Calculated properties

Within transition-state theory on optB88-vdW//r²SCAN+rVV10 (no better than guessing on published processes), the initial uptake of bis(ethylcyclopentadienyl)ruthenium after the inhibitor butylphosphonic acid (100 Pa; a layer with a one-molecule gap in each cell wherever it stays, which leaves SiOCH with none) on amorphous WO3 with 4.1 OH per nm² (a model of tungsten's native oxide) versus methylated amorphous SiO2 (a model of SiOCH), with 2.8 Si-CH3 and 1.4 OH per nm² (p<sub>precursor</sub> = 10 Pa) (remark: r2SCAN+rVV10 missed its lab check on sticking probabilities; first steps on ideal surfaces, not a film's selectivity; one patch of a glass that a learned potential made; the limits are for a further step that takes 1 s or no time; the slab may have a lower form; this approach missed its lab check on selectivity; uptake on SiOCH may be too high; uptake on oxidised W is rough) is found to have a lower limit of log10(uptake rate on oxidized W / uptake rate on SiOCH) at 150 °C of 14.4, a lower limit of log10(uptake rate on oxidized W / uptake rate on SiOCH) at 250 °C of 12.7, an upper limit of log10 of the uptake rate on oxidized W over that on SiOCH at 150 °C of 18.1 and an upper limit of log10 of the uptake rate on oxidized W over that on SiOCH at 250 °C of 14.7.